Computed values

* Rb₂NbVO₂I₈ in No. 2: CHGNet 0.3.0 (machine-learned potential) (remark: doubtful: it includes the strain energy of another functional's geometry) energy relative to the composition-weighted average of RbVOI₄ and RbNbOI₄ in their C2/m forms -14.43 meV atom⁻¹